When NaLiYbIn4 in P-6m2 is calculated with DFT (PBE), the formation energy per atom is -0.24 eV per atom. When Y4SiS3 in I4/mmm is calculated with r2SCAN meta-GGA, the magnetization M is 0.00 μB per atom.